At the revTPSS level, yttrium scandium indium nitride (Y2ScInN4) (Pmm2) shows a reciprocal of the direction-averaged inverse hole effective mass of 0.386 m₀.

According to PET-OMat-S (machine-learned potential), yttrium bismuth oxide (YBiO4) (C2/c) has a V/N of 14 Å^3/atom.

At the PBEsol+SOC level, the Ti-Mo-Ru compound Ti4MoRu3 (P4/mmm) shows a near-Fermi-level density of states (DOS, window half-width ≈ 0.2 eV) of 0.617 states/eV per atom.

According to DFT-r2SCAN, Cs3TlCl4 (I4/mmm) has a V/N of 41 Å^3/atom.

At the DFT-HSE06 level, YSc2AlN4 (R3m) shows a calculated minimum direct band gap of 2.443 eV.

According to DFT-PBEsol, the Au-Ag-Zn-Cd compound Au4Ag2ZnCd (I4/mmm) (uniaxial strain ∥ [110]: +1%) has a minimum optical phonon frequency ω_min at the Γ point (imaginary modes negative) of 56.24 1/cm.

According to DFT-HSE06, In6Si5 (R-3c) has a C13 of 35.65 GPa, a C33 of 130.0 GPa, a C44 of 38.55 GPa, a Poisson's ratio (Voigt–Reuss–Hill average) of 0.244, a longitudinal acoustic velocity (polycrystalline average) of 4.670 km/s and a speed of sound (shear waves, polycrystal) of 2.718 km/s.

At the MS-PBEl level, the Nb-Ti-Mo compound Nb2TiMo (F-43m) shows a V/N of 17 Å^3/atom.

At the DFT-HSE06 level, the V-Pt compound V7Pt (I4/mmm) shows a ΔE_f of -0.3 eV per atom.

According to DFT-r2SCAN, LiAs3O8 (C2/m) has an electron band mass of 0.55 m₀.

According to DFT-r2SCAN, the Ir-In-Pb compound Ir2InPb (P4/mmm) has a calculated band-gap energy of 0.0 eV.

At the DFT-PBEsol level, hafnium carbide (Hf2C) (R-3m) shows a bulk modulus B of 148 GPa.

At the PET-MAD-S 1.6 (machine-learned potential) level, BeZnTeSe (Cc) shows a V/N of 22 Å^3/atom.

At the DFT-PBEsol level, AlGa3N3Sb (Cm) (remark: without LO-TO splitting) shows a highest Γ-point phonon frequency of 860 1/cm.

At the DFT (LDA) level, vanadium tungsten nitride (VW2N3) (P-62c) shows a V/N of 9 Å^3/atom.

At the optB88-vdW level, W2Te3Se (Cm) (remark: doubtful: it includes the strain energy of another functional's geometry) shows an alloy formation enthalpy from the P63/mmc parent compounds WSe2 and WTe2 of 17.37 meV/atom.